OsSi (Pm-3m), unsupported nanowire of diameter 0.44 nm with its axis along [111], made, periodic Os<sub>3</sub>Si<sub>3</sub> cell of 6 atoms, current parallel to the wire, at 300 K; RPBE on rescaled r2SCAN geometries (remark: not checked against measurements); ballistic conductance for a Fermi level shift of -0.2 eV 3.04 G₀; ballistic conductance for a Fermi level shift of -0.1 eV 3.00 G₀; ballistic conductance for a Fermi level shift of +0.1 eV 2.81 G₀; ballistic conductance for a Fermi level shift of +0.2 eV 2.75 G₀
amorphous In<sub>2</sub>O<sub>3</sub> capped with amorphous HfO<sub>2</sub>, O atom (bonded to 2 In at 2.13 to 2.15 Å and 2 Hf at 2.18 to 2.25 Å; 2.3 Å from the defect's centre; 0.3 Å into the amorphous In2O3 from the interface) at an O vacancy (charge +2; 1.3 Å into the amorphous In2O3 from the interface) in a stack; HSE06 (remark: one small model of the interface; includes a wider rearrangement of the stack); net charge on O from ground-state IAO population analysis -0.80 e